Simulation summary

## HfN(100)–single-layer SnS interface
r2SCAN+rVV10 with HSE06 band edges results
remark: the sheet didn't stay whole; this method failed a lab check: a barrier's change between two contacts, against spectra
barrier height ΦBn: 0.783 eV
barrier height ΦBp: 1.36 eV

## WTe2(001) [Pmn2_1] contact on Mg3Nb6O11(0001) [P-3m1]
r2SCAN+rVV10 with HSE06 band edges results
remark: this method failed a lab check: a barrier's change between two metals on one substrate
barrier height ΦBn: 0.754 eV
barrier height ΦBp: 0.427 eV

## NbN(100) [Fm-3m] contact on Ge2Sb2Te5(0001) [P-3m1]
r2SCAN+rVV10 with HSE06 band edges results
remark: this method failed a lab check: a barrier's change between two metals on one substrate
barrier height ΦBn: -0.234 eV
barrier height ΦBp: 0.567 eV

## C(0001) [P6_3/mmc] contact on SrGa2Te4(010) [Cccm]
r2SCAN+rVV10 with HSE06 band edges results
remark: this method failed a lab check: a barrier's change between two metals on one substrate
barrier height ΦBn: 0.895 eV
barrier height ΦBp: -0.0484 eV

## R-3m Y2C(0001) on R-3m MgAl2Se4(0001)
r2SCAN+rVV10 with HSE06 band edges results
remark: this method failed a lab check: a barrier's change between two metals on one substrate
barrier height ΦBn: 0.430 eV
barrier height ΦBp: 1.53 eV

## NbTe4(100) [P4/mcc] contact on ZnSnAs2(110) [I-42d]
r2SCAN+rVV10 with HSE06 band edges results
remark: this method failed a lab check: a barrier's change between two metals on one substrate
barrier height ΦBn: 0.392 eV
barrier height ΦBp: 0.251 eV

## TbAs(100) [Fm-3m] contact on PdS(001) [P4_2/m]
r2SCAN+rVV10 with HSE06 band edges results
remark: this method failed a lab check: a barrier's change between two metals on one substrate; 4f levels left out
barrier height ΦBn: -0.0388 eV
barrier height ΦBp: 0.920 eV

## Sc3InN(111) [Pm-3m] contact on Ca2Pt3O8(0001) [R-3m]
r2SCAN+rVV10 with HSE06 band edges results
remark: this method failed a lab check: a barrier's change between two metals on one substrate
barrier height ΦBn: 0.960 eV
barrier height ΦBp: 2.00 eV

## Pd2Si(11-21) [P-62m] contact on Te2O5(001) [P2_1]
r2SCAN+rVV10 with HSE06 band edges results
remark: this method failed a lab check: a barrier's change between two metals on one substrate
barrier height ΦBn: 0.549 eV
barrier height ΦBp: 2.79 eV

## TiAl(110) [P4/mmm] contact on GaP(110) [F-43m]
r2SCAN+rVV10 with HSE06 band edges results
remark: this method failed a lab check: a barrier's change between two metals on one substrate
barrier height ΦBn: 1.18 eV
barrier height ΦBp: 1.03 eV

## LaRh(010) [Cmcm] contact on BiS2(10-1) [C2/m]
r2SCAN+rVV10 with HSE06 band edges results
remark: this method failed a lab check: a barrier's change between two metals on one substrate
barrier height ΦBn: 0.0801 eV
barrier height ΦBp: 1.35 eV

## YSi2(11-20) [P6/mmm] contact on Cu2ZnSiS4(010) [Pmn2_1]
r2SCAN+rVV10 with HSE06 band edges results
remark: this method failed a lab check: a barrier's change between two metals on one substrate
barrier height ΦBn: 1.06 eV
barrier height ΦBp: 1.64 eV

## Ir(110) [Fm-3m] contact on BAs(110) [F-43m]
r2SCAN+rVV10 with HSE06 band edges results
remark: this method failed a lab check: a barrier's change between two metals on one substrate
barrier height ΦBn: 1.25 eV
barrier height ΦBp: 0.504 eV

## Au(110) [Fm-3m] contact on Mg2GeO4(110) [Fd-3m], coincidence cell 2
r2SCAN+rVV10 with HSE06 band edges results
remark: this method failed a lab check: a barrier's change between two metals on one substrate
barrier height ΦBn: 2.24 eV
barrier height ΦBp: 3.01 eV

## Mo5Ge3(110) [I4/mcm] contact on HfO2(10-1) [P2_1/c]
r2SCAN+rVV10 with HSE06 band edges results
remark: this method failed a lab check: a barrier's change between two metals on one substrate
barrier height ΦBn: 1.62 eV
barrier height ΦBp: 4.05 eV

## Ta2Se3(10-1) [P2_1/m] contact on Cu3TaS4(110) [P-43m]
r2SCAN+rVV10 with HSE06 band edges results
remark: this method failed a lab check: a barrier's change between two metals on one substrate
barrier height ΦBn: 2.08 eV
barrier height ΦBp: 0.770 eV

## CoAl on AlP(001)
r2SCAN with HSE06 band edges results
remark: this method failed a lab check: a barrier's change between two contacts on one III–V crystal; this method failed a lab check: a barrier's change between two nitrides or other such compounds on Si or Ge
barrier height ΦBn: 0.731 eV
barrier height ΦBp: 1.53 eV

## Cu(111) [Fm-3m] contact on Te2O5(100) [P2_1]
r2SCAN+rVV10 with HSE06 band edges results
remark: this method failed a lab check: a barrier's change between two metals on one substrate
barrier height ΦBn: 0.690 eV
barrier height ΦBp: 2.65 eV

## Lu on top of CdS(000-1)
r2SCAN with HSE06 band edges results
remark: this method failed a lab check: a barrier's change between two contacts on one III–V crystal; this method failed a lab check: a barrier's change between two nitrides or other such compounds on Si or Ge
barrier height ΦBn: -0.817 eV
barrier height ΦBp: 2.98 eV

## Cu(100) [Fm-3m] contact on HfZrO4(001) [P2_1] [ferroelectric hafnia (100)]
r2SCAN+rVV10 with HSE06 band edges results
remark: this method failed a lab check: a barrier's change between two metals on one substrate
barrier height ΦBn: 1.34 eV
barrier height ΦBp: 4.38 eV

## Ag(100) [Fm-3m] contact on IrP3(100) [Im-3]
r2SCAN+rVV10 with HSE06 band edges results
remark: this method failed a lab check: a barrier's change between two metals on one substrate
barrier height ΦBn: 0.899 eV
barrier height ΦBp: -0.204 eV

## LuSi on top of SiGe(110)
r2SCAN with HSE06 band edges results
barrier height ΦBn: 0.693 eV
barrier height ΦBp: 0.341 eV

## TiIr3(100) [Pm-3m] contact on PbF4(001) [I4/mmm]
r2SCAN+rVV10 with HSE06 band edges results
remark: this method failed a lab check: a barrier's change between two metals on one substrate
barrier height ΦBn: 0.0173 eV
barrier height ΦBp: 3.74 eV

## MnPd(101) [P4/mmm] contact on CaAl4O7(100) [C2/c]
r2SCAN+rVV10 with HSE06 band edges results
remark: this method failed a lab check: a barrier's change between two metals on one substrate
barrier height ΦBn: 1.63 eV
barrier height ΦBp: 4.25 eV